Computed values

Compound; Symmetry; Case; Method; Remark; Result
amorphous SiOₓ with x = 1.5 (modelled as Si44O66); -; reaction Si-O + H2O → Si-OH + H-O of one molecule with one Si-O bond, at one 1.6 Å bond picked as typical, with the attacked Si bonded to 4 O, and the leaving O to 2 Si at an angle of 156° to the bond, with the molecule beside it, before it reacts; r2SCAN+rVV10; the glass is a bond-switching model; "Bader charge on the attacked Si atom 3.28 e; AIM charge on the departing oxygen atom -1.63 e; net Bader charge on the reacting molecule's O -1.35 e; transferred-H Bader charge 0.67 e"
AlCl₃I* on Al-terminated Al₃Ti(110); -; -; rev-vdW-DF2; some starts fell apart, so it may be short-lived; "net atoms-in-molecules (AIM) charge of the adsorbate -0.87 e; adsorbate-induced work function change, one adsorbate per 1.4 nm² 0.69 eV; highest harmonic vibrational frequency of the adsorbate 538 cm^-1"
amorphous 3:1:2 indium-gallium-zinc oxide; -; "O atom (bonded to 1 Ga and 3 Zn; 2.72 Å from the defect) at interstitial H (charge -1; as H on metal; nearest metals In at 1.7 Å, Zn at 2.4 Å, Zn at 2.4 Å, Zn at 2.5 Å and In at 2.8 Å)"; r²SCAN; "such values missed their lab check; a learned potential made the glass; usually not the lowest form at this charge"; "oxygen-17 quadrupolar coupling C_Q -1.89 MHz; electric field gradient asymmetry parameter 0.58"
clean TiN(100); -; "RuO4 adsorbed on a full inhibitor layer of butylamine (bound by BuNH2 → C4H10N* + ½ H2; 5.6 per nm²), 1.78 nm² periodic slab, gas held at 10 Pa"; transition-state theory on r2SCAN+rVV10; "not checked against measurements; with estimated vibrations"; log10 of the equilibrium fractional coverage by the intact molecule at 250 °C, ignoring reactions 0.0
Hf2Ni2Sn; P42/mnm; r2SCAN structure; r2SCAN + Boltzmann transport with a constant mean free path; not checked against measurements; "transverse orbital magnetoresistance ratio averaged over three axes for field times mean free path of 100 T nm 2.5 %; transverse orbital magnetoresistance ratio averaged over three axes for field times mean free path of 1000 T nm 67 %; longitudinal orbital MR ratio [ρ(B) − ρ(0)]/ρ(0) at Bℓ = 100 T nm, three-axis mean 0.93 %; longitudinal orbital MR ratio [ρ(B) − ρ(0)]/ρ(0) at Bℓ = 1000 T nm, three-axis mean 18 %"
dissociative ionization of gaseous FeCl₂(CO)₃ to FeCl₂(CO)₂⁺ + CO + 2e⁻ by electron impact; -; -; r2SCAN-D4//ωB97X-D3(BJ); "not checked against measurements; a ground state's spin is unsure"; 0 K thermochemical threshold energy 8.93 eV
gaseous WMe3⁻; -; triplet, anion of: trimethyltungsten; r2SCAN-D4//ωB97X-D3(BJ); the singlet is spin-contaminated, so the true gap is probably about twice this; E(singlet) − E(triplet) 0.48 eV
YF₃ (010); -; reaction Y* + F* + CH3OH(g) → Y(OCH3)* + HF(g) at a top Y atom (originally bonded to 8 F), cell area 1.66 nm²; HSE06-D3(BJ)//r2SCAN+rVV10; not checked against measurements; ΔE of ligand uptake 0.47 eV
gaseous V(O)H⁻; -; quartet, anion of: hydridooxovanadium; ωB97X-D3(BJ); -; "harmonic vibrational wavenumber (mode 1 of 3, in increasing order) 398 cm^-1; harmonic vibrational wavenumber (mode 2 of 3, in increasing order) 961 cm^-1; harmonic vibrational wavenumber (mode 3 of 3, in increasing order) 1380 cm^-1"
WBr4 adsorbed on W(110); -; -; optB88-vdW//rev-vdW-DF2; "the same calculation in rev-vdW-DF2 missed its lab check; some starts fell apart, so it may be short-lived"; "adsorption energy, with more negative values meaning stronger binding -5.68 eV; formation energy referenced to solid W and gas-phase HBr and H₂ -6.13 eV"
decomposition of adsorbed CHNH to adsorbed CH and adsorbed NH on the Mo(110) surface; -; -; optB88-vdW//rev-vdW-DF2; the same calculation in rev-vdW-DF2 missed its lab check; forward activation barrier from the adsorbed reactant 0.64 eV
CoBr(CO)₃⁻(g) → Co(CO)₃⁻(g) + Br(g); -; -; ωB97M-V//ωB97X-D3(BJ); "not checked against measurements; far from the other functionals; the double hybrid and the other functionals disagree"; dissociation energy at 0 K 3.54 eV
Zr + Hg system (two neutral atoms in free space); -; lowest-energy electronic state found; scalar-relativistic r2SCAN; -; "relative energy E_rel of the second-lowest vs. the lowest electronic configuration found at 1.5 Å 0.30 eV; relative energy E_rel of the second-lowest vs. the lowest electronic configuration found at 1.6 Å 0.41 eV; relative energy E_rel of the second-lowest vs. the lowest electronic configuration found at 1.8 Å 0.46 eV; relative energy E_rel of the second-lowest vs. the lowest electronic configuration found at 2 Å 0.52 eV; relative energy E_rel of the second-lowest vs. the lowest electronic configuration found at 2.2 Å 0.58 eV; relative energy E_rel of the second-lowest vs. the lowest electronic configuration found at 2.4 Å 0.41 eV"
Mo₅Ge₃; I4/mcm, #140; r2SCAN-relaxed structure; r2SCAN + Boltzmann transport with a constant mean free path; this method missed its lab check; "1/(e·abs(mean RH)) at 295 K 1.77 ×10²² cm⁻³; ratio of Hall mobility to mean free path (in nm) at 295 K 2.09 cm2/V·s"
Cu/Cu(111), single adatom at an A-type step with alternating Cu and Al edge atoms; -; -; RPBE; "the same calculation in r2SCAN+rVV10 missed its lab check on barriers; the added element's arrangement is assumed"; "upper-terrace diffusion barrier (hopping) 0.051 eV; ledge diffusion barrier, hopping at the foot of the step 0.369 eV; step-descent barrier by hopping, from the upper step edge 0.224 eV; Ehrlich–Schwöbel barrier via hopping (saddle-point energy at the step minus that on the terrace) 0.133 eV; interlayer diffusion barrier by the exchange (push-out) mechanism, from the upper step edge 0.242 eV; Ehrlich–Schwoebel barrier for exchange (step-descent saddle energy minus terrace saddle energy) 0.151 eV"
a-Si₃N₄ with an areal density of 4.3 per nm² for NH₂ and 4.3 per nm² for NH; -; "tricarbonyl(cycloheptatriene)molybdenum adsorbed on a full inhibitor layer of acetic acid (bound by AcOH + NH2* → C2H3O2* + NH3; 4.3 per nm²), less one molecule per cell,, supercell area of 1.16 nm²"; transition-state theory on HSE06-D3(BJ)//r2SCAN+rVV10; "not checked against measurements; one patch of a glass that a learned potential made; the slab has a lower form; with estimated vibrations"; "Arrhenius Ea for molecular desorption at 250 °C 0.78 eV; base-10 logarithm of the rate constant for desorption of the intact molecule in s⁻¹ at 150 °C 8.6; base-10 logarithm of the rate constant for desorption of the intact molecule in s⁻¹ at 250 °C 10.4; base-10 logarithm of the rate constant for desorption of the intact molecule in s⁻¹ at 350 °C 11.6"